Calculated properties

With r2SCAN ΔSCF, we obtain for C on O's site next to Ta on Hf's site in monoclinic HfO2 (P21/c) (charge -1, on the O site with 4 Hf at 2.14 to 2.25 Å, atom: C with 1 Ta at 1.96 Å and 3 Hf at 2.17 to 2.22 Å, part of the defect) (remark: such values missed their lab check) a ΔEB(C 1s) relative to C_i (q = +4) of -11.65 eV, a C 1s BE shift due to initial-state effects, relative to the C_i defect at q = +4 of -10.15 eV and a final-state contribution to the C 1s core-level shift relative to interstitial C in charge state +4 of -1.50 eV.
Calculations on the band of the bend of OH bonded to Si (the lower in wavenumber of 2 such; one mode per cell) at the reacting site after the step O-H* + HfCl4 → O-HfCl3* + HCl on α-quartz SiO2(10-10) (7.6 vicinal silanols nm⁻²) (1.3 nm² cell) with DFT (PBEsol) (remark: not checked against measurements; the product may have lower forms; rough, from few k-points) yield an in-plane IR intensity per cell (x + y) of 170 km/mol.
Calculations on the exit-channel complex of the protolysis Ru(OH)2F3(g) + H2O(g) → Ru(OH)3F2(g) + HF(g) (doublet) with ωB97X-D3(BJ) yield a H–F separation for the bond created by the reaction of 0.97 Å and a Mayer bond order (MBO) of the H–F bond created during the reaction of 0.84.
With ωB97M-V with measured sublimation enthalpies and rev-vdW-DF2's formation energy of the solid, we obtain for the reaction Ti(N(CH3)2)3Cp(g) + Si2H6(g) → TiSi2(s) + CpH(g) + 3 CH3NCH2(g) + 4 H2(g) (remark: this method missed its lab check) a reaction enthalpy ΔH at T = 298 K of 2.63 eV.
With LAK on r2SCAN geometries, we obtain for a Ga atom (with a share of the trapped electrons; neighbours O at 1.91, 1.93 and 1.96 Å; nearest metal Zn at 2.37 Å; 2.37 Å from the defect) at an O vacancy holding one H (charge -1; as H on metal; the missing O was bonded to 2 Ga and 1 Zn; nearest metals Zn at 1.8 Å, Ga at 1.8 Å, Ga at 2.4 Å, Ga at 3.0 Å and Ga at 3.2 Å) in amorphous Ga-Zn oxide (Ga:Zn = 2:1) (remark: such values missed their lab check; a learned potential made the glass; it may ionize in a larger cell; metals trap two of the electrons) a C_Q(⁷¹Ga) of 17.0 MHz and a ηQ of 0.87.
Calculations on Bi on Si's site next to Zn on Si's site in diamond cubic Si (Fd-3m) (charge 0, spin 1/2, about Cs symmetry, nucleus: Si with 3 Si at 2.33 to 2.34 Å and 1 Zn at 2.44 Å, with the most spin) with PBEsol on HSE06 geometries (remark: probably depends on the cell's size; the isotropic part lacks core polarization) yield an isotropic hyperfine interaction with the ²⁹Si nucleus of -44.6 MHz and a ²⁹Si dipolar hyperfine coupling T (A∥ = a_iso + 2T) of -19.2 MHz.
Calculations on initially bare β-Si3N4(10-10), after adsorbing 9.1 H per nm² (1.32 nm² cell) with r2SCAN+rVV10 (remark: a rebuilt layer, which a real surface needn't reach) yield an E_vac(modified) − E_vac(unmodified), each relative to the potential deep in the slab of -1.39 eV.
Calculations on S diffusion along the coincidence interface of Rh(111) with Al-terminated α-Al2O3(0001) (matched at 3:1 surface cells, rotated by 30°, Al2O3 strained by -2.2% and -2.2%) with DFT (PBEsol) (remark: the same calculation in r2SCAN missed its lab check; an idealized interface; the cell's two interfaces act on each other across the thin layer) yield a migration energy of the S–vacancy pair on Rh sites along [-101] of 1.29 eV, a migration energy of the S–vacancy pair on Rh sites along [1-21] of 1.29 eV, a sulfur interstitial or interstitialcy migration barrier in the [-101] direction of 0.83 eV and a sulfur interstitial or interstitialcy migration barrier in the [1-21] direction of 0.83 eV.
Calculations on oxygen atom transfer between Ru(CO)3 and N2O to give RuO(CO)3 and N2 in the gas phase with r2SCAN-D4//ωB97X-D3(BJ) (remark: the same calculation in ωB97M-V missed its lab check on transition metals' reaction enthalpies) yield an enthalpy of reaction at 298 K of -254.6 kJ/mol.
With r2SCAN meta-GGA, we obtain for the point defect Re_{Ru} in RuSi (Pm-3m, No. 221) a net Bader charge of rhenium of -0.82 e, an atomic magnetic moment of rhenium of 0 μB, a trace of the relaxation volume tensor of 0.8 Å^3, a nearest Re–Si separation of 2.52 Å and a nearest Re–Ru separation of 2.95 Å.
With DFT (PBEsol), we obtain for N diffusion along the coincidence interface of Cu(111) with O-terminated α-quartz SiO2(0001) (matched at 4:1 surface cells, rotated by 0°, SiO2 strained by 2.8% and 2.8%) (remark: the same calculation in r2SCAN missed its lab check; an idealized interface; some host atoms leave their sites in the lowest form) a segregation energy relative to the most stable site in bulk Cu (negative = favourable) of -0.70 eV.
Calculations on an O atom (bonded to 4 Zn; 3.37 Å from the defect) at an O vacancy (charge 0; the missing O was bonded to 1 In and 3 Zn; nearest metals Zn at 1.7 Å, Zn at 1.7 Å, Zn at 1.7 Å, In at 2.5 Å and In at 3.4 Å) in amorphous In-Zn oxide (In:Zn = 1:5) with r2SCAN meta-GGA (remark: such values missed their lab check; a learned potential made the glass) yield an oxygen-17 quadrupolar coupling C_Q of 1.82 MHz and a ηQ of 0.54.
With r2SCAN+rVV10, we obtain for hydroxylated MgO(111), with 13.1 bridging OH per nm², after replacing 3.3 OH per nm² by Br (0.92 nm² cell) an E_vac(modified) − E_vac(unmodified), each relative to the potential deep in the slab of 2.92 eV.
With LAK on r2SCAN geometries, we obtain for an O atom (bonded to 4 In; to 3 In and 1 Ga without the defect; 2.25 Å from the defect) at an O vacancy (charge +2; the missing O was bonded to 2 In and 1 Ga; nearest metals In at 2.0 Å, In at 2.3 Å, Ga at 2.5 Å, In at 3.1 Å and In at 3.4 Å) in amorphous In-Ga-Zn oxide (In:Ga:Zn = 2:1:1) (remark: such values missed their lab check; a learned potential made the glass; includes a lasting rearrangement of the glass) an oxygen-17 quadrupolar coupling C_Q of -1.21 MHz.
With r2SCAN on HSE06 geometries, we obtain for the Mg_{Al}–C_{N} pair in wurtzite AlN (charge +1, spin 1/2, about C1 symmetry, nucleus: Al with 3 N at 1.85 to 1.90 Å and 1 C at 2.25 Å, 2.25 Å from the atom with the most spin) (remark: this charge is never the stable one; the isotropic part lacks core polarization) a ²⁷Al isotropic hyperfine coupling constant of 27.6 MHz and an axial part b of the aluminum-27 hyperfine interaction (A∥ = A_iso + 2b) of 6.28 MHz.
Calculations on an O atom (neighbours Ga at 1.86 Å (which has 4 O), Ga at 1.89 Å (5 O), In at 2.10 Å (5 O); 2.72 Å from the defect) at an O vacancy (charge 0; the missing O was bonded to 2 Ga; nearest metals Ga at 1.6 Å, Ga at 1.7 Å, Ga at 2.6 Å, In at 3.3 Å and In at 3.5 Å) in amorphous oxide of In and Ga in the atomic ratio 1:2 with r2SCAN with a full core hole (remark: such values missed their lab check; a learned potential made the glass) yield an O K-edge NEXAFS onset shift referenced to the same atom without the defect of -0.03 eV and a shift of the intensity-weighted mean energy of the O K-edge absorption vs. the same atom with the defect absent of 0.25 eV.
Calculations on the reaction Ge-O + NH3 → Ge-NH2 + H-O of one molecule with one Ge-O bond in amorphous GeO2 (at one 1.76 Å bond picked as typical, with the attacked Ge bonded to O at 1.74, O at 1.75, O at 1.76 and O at 1.77 Å, and the leaving O to 2 Ge at an angle of 126° to the bond) with r2SCAN+rVV10 (remark: this method missed its lab check on reaction energies; a learned potential made the glass; other bonds change too; the attacked bond doesn't fully break) yield a reaction free energy (25 °C, 1 bar of each gas) of 0.58 eV, a reaction free energy (400 °C, 1 bar of each gas) of 1.24 eV and a reaction free energy (900 °C, 1 bar of each gas) of 2.08 eV.
With r2SCAN+rVV10, we obtain for non-polar orthorhombic (Pbcn) HfO2 with Ti on 12.5% of the cation sites (clamped to the polar phase's (001) plane at 0% biaxial strain, in its own lowest orientation, one quasi-random Hf28Ti4O64 cell) an average Bader charge of Ti of 2.38 e, an average Bader charge of Hf of 2.74 e and an average Bader charge of O of -1.35 e.
With B2GP-PLYP-D3(BJ)//ωB97X-D3(BJ), we obtain for the gas-phase dissociative electron attachment e⁻ + TeH(OtBu) → Te(OtBu)⁻ + H (remark: not checked against measurements) an Eth (thermochemical, 0 K) of 0.73 eV.
With r2SCAN+rVV10, we obtain for the etch step *GaF2 + *N + HF(g) + H2O(g) → *GaF2-F + *N-H + H2O(g), where F is shared with Ga (HF splitting its H-F bond over GaF2 and N, with H2O as the proton's relay) on 3/4-ML F-covered GaN(0001) (ML = one F per top Ga) (1.05 nm² cell) (remark: not checked against measurements; other bonds change too; the polar slab has an unscreened field) a ΔEr from isolated reactants to desorbed products of -0.97 eV.
Calculations on the point defect Br_{i} in Co (Fm-3m, No. 225) (ferromagnetic, another low site, Br takes a site of Co and pushes that atom out, Br next to 9 Co, host Co displaced off the lattice sites, 0.48 Å from the nearest ideal Co site) with RPBE yield a nearest Br–Co separation of 2.26 Å.
Calculations on Si-O bond breaking by H2O in the water-solvated SiF3-OSi(OH)3 cluster model of SiO2 (no further explicit waters, etchant at 1 mol/L, associative path) with DLPNO-CCSD(T)/CBS//B3LYP-D4 plus ωB97M-V/SMD solvation (remark: this method missed its lab check) yield a Gibbs free energy change from the separated reactants to the product complex at 25 °C of 24.6 kJ/mol.
With PBE0-D3(BJ)/SMD//B3LYP-D4, we obtain for the cleavage of the Ga–N bond by HCl in water for the Ga(OH)F(H2O)-NHGa(OH)2(H2O) cluster model of GaN (3 further explicit waters, etchant at 1 mol/L, its parts already together, a path on which the metal first binds the new group) (remark: this method missed its lab check; the change with temperature is unreliable; the metal has fewer neighbors than in many solids, so may react far more easily than its film; the metal may hold too few waters; ωB97M-V's barriers on metals are below measured ones; forms with a further bridge, which can be much lower, were left out) a log10 of the per-bond transition state theory rate in s⁻¹ at 80 °C with 1 M preformed etchant complex of 3.9.
With r2SCAN+rVV10, we obtain for a restructured hexagonal La2O3(0001) surface, hydroxylated with OH groups, onto which 3.3 HCl per nm² have been adsorbed (1.20 nm² cell) (remark: a rebuilt layer, which a real surface needn't reach) a lowest empty level of the top half of the slab, measured from vacuum of -1.92 eV.
Calculations on an extra tungsten atom in porous organosilicate glass (SiCOH) with a 2:3 methyl-to-Si ratio (Fermi level at mid-gap) with r2SCAN+rVV10 on r2SCAN geometries (remark: not checked against measurements; the glass is a bond-switching model; a higher charge may be more stable; no lower charge was tried) yield a thermodynamically stable charge state of 0.00 e.
With HSE06 on r2SCAN geometries, we obtain for an O atom (bonded to 2 In, 1 Ga and 1 Zn; 2.58 Å from the defect) at an O vacancy holding one H (charge -1; as H on metal; the missing O was bonded to 1 In, 2 Ga and 1 Zn; nearest metals Ga at 1.8 Å, In at 1.9 Å, Ga at 2.3 Å, Zn at 2.3 Å and Ga at 3.5 Å) in amorphous mixed oxide of indium, gallium and zinc in the atomic proportions 3:2:1 (remark: such values missed their lab check; a learned potential made the glass; metals trap two of the electrons, and in HSE06 such forms are almost never as stable as charge +1) an oxygen-17 quadrupolar coupling C_Q of -2.13 MHz.
With HSE06 hybrid DFT, we obtain for an In dangling bond (backed by two As and two O) with added F near the interface of Al2O3 on In-terminated InAs(001) (1.0 Å into the InAs from interface 1, the upper cation-terminated (001) face of InAs against Al2O3) (remark: one site in one model; the passivant also bonds to other atoms) a net magnetic moment (spin only) in charge state 0 of 0.00 μB, a nearest-neighbor distance of the F atom, to Al, charge state 0 of 1.878 Å and an IAO atomic charge of F for the defect in charge state 0 of -0.54 e.
With harmonic transition-state theory on RPBE//rev-vdW-DF2, we obtain for the reaction Ir(C2H4)2(acac)* → Ir(C2H4)(acac)* + C2H4* on Ir(111) precovered with 2.5 acac per nm² (1.61 nm² cell, acac: acetylacetonate) (remark: the barrier may be far too high, as the path may not begin at the reactant's lowest pose; may be too fast, as any rise to the separated fragments isn't counted) a log10 of the reactive uptake coefficient at 300 °C, excluding site blocking by the layer of -52.1.
With HSE06 hybrid DFT, we obtain for the Li_{Zn}–Li_{Zn} pair in InGaZnO4 (P2/m, No. 10) (with its cations ordered, net spin 1 μB at charge -1 and 0 μB at charge -2) (remark: the pair isn't bound at some charges) a generalised configuration coordinate offset ΔQ between the -1 and -2 charge states of 4.68 amu^½ Å and a largest atomic displacement between the -1 and -2 charge states of 0.35 Å.
With RPBE//rev-vdW-DF2, we obtain for the bond-breaking step HCOOH* → COOH* + hydrogen adatom on rhodium (211) with a preadsorbed CO density of 9.4 nm⁻² (1.07 nm² cell) (remark: the layer rearranges into a higher form than its reference, and a lower one may exist; the barrier may be too high, as the path starts above the reactants' lowest state) a reverse activation barrier from the separately adsorbed products of 0.61 eV.
With transition-state theory with Eckart tunneling on r2SCAN-D4//ωB97X-D3(BJ), we obtain for the gas-phase conversion of NbH2Cl3 to NbH3Cl2 via protonolysis by H2 with release of HCl (remark: the same calculation in ωB97M-V missed its lab check on rates) a log₁₀ of the second-order rate constant (cm³ molecule⁻¹ s⁻¹) in the infinite-pressure limit at 100 °C of -29.1, a log₁₀ of the second-order rate constant (cm³ molecule⁻¹ s⁻¹) in the infinite-pressure limit at 200 °C of -25.5, a log₁₀ of the second-order rate constant (cm³ molecule⁻¹ s⁻¹) in the infinite-pressure limit at 300 °C of -23.2 and a log₁₀ of the second-order rate constant (cm³ molecule⁻¹ s⁻¹) in the infinite-pressure limit at 400 °C of -21.5.
Calculations on a stack of MoSe2, MoSe2 and WSe2 (bottom to top) in AbA BcB CbC stacking (sites lettered from the bottom, anions in capitals, strained to a common lattice) with optB86b-vdW (remark: not checked against measurements; sensitive to the choice of valence shells) yield an Eb per interface of 25.18 meV Å⁻².